DFT results

Compound, Case, Theory, Remark, "Δ(E_vac − E_VBM) relative to the bare film (bulk VBM, mean of the two faces) [eV]"
8-cation-layer unsupported (100) slab of polar Pmn2_1 HfO₂, "2 adsorbed H₂O per face per 39 Å² surface unit cell, indices based on a 3.4 × 5.1 × 3.8 Å unit cell", one-shot HSE06 on r2SCAN+rVV10 orbitals and geometries, not checked against measurements; sensitive to the arrangement of H, 1.17
a free-standing (-111) film of 5 cation layers cut from monoclinic (P21/c) Hf0.5Zr0.5O2, "Hf and Zr in alternate planes, with 5 H2O taken up on each face per 44 Å² cell", one-shot HSE06 on r2SCAN+rVV10 orbitals and geometries, not checked against measurements; some molecules are loosely bound and turn easily; sensitive to the arrangement of H, -1.46